| Formula | Symmetry | Method | Result |
|---|---|---|---|
| HgSi18C18 | No. 164 | r2SCAN meta-GGA | ρ_calc 3.85 g/cm3; cohesion energy 6.22 eV atom⁻¹; electronic density of states at the Fermi level N(EF) 0.014 per eV per atom |
| FeNiB2 | No. 11 | r2SCAN meta-GGA | magnetization M 0.00 μ_B/atom |
| NaGaSi7P2 | No. 11 | HSE06 hybrid DFT | theoretical Eg^dir 1.20 eV; ρ_calc 2.61 g/cm3; energy above the convex hull of competing phases 14 meV/atom |
| PbTi3O7 | No. 5 | r2SCAN meta-GGA | modulus of rigidity (G) 63 GPa; modulus of elasticity 167 GPa |
| Hg3Zn5Se8 | No. 81 | r2SCAN+rVV10 | formation energy -0.59 eV atom⁻¹ |
| KNa3InGa3BiSb15 | No. 6 | r2SCAN+rVV10 | formation energy -0.22 eV atom⁻¹ |
| NiSc4N3 | No. 123 | r2SCAN meta-GGA | phonon-limited electrical resistivity at 300 K in the lowest-resistivity direction 11.71 uOhm cm |
| Ge2Si4As | No. 164 | r2SCAN+D4 | V/N 21.6 Å³/atom |